Calculated properties

a regular As-As bond with added 2 H near the interface of Al2O3 on As-terminated In0.5Ga0.5As(001), 1.2 Å into the In0.5Ga0.5As from interface 2, the lower As-terminated (001) face of In0.5Ga0.5As against Al2O3 | r²SCAN (remark: one site in one model; shallow levels aren't counted) | thermodynamically stable charge state for all Fermi levels in the In<sub>0.5</sub>Ga<sub>0.5</sub>As gap 0.00 e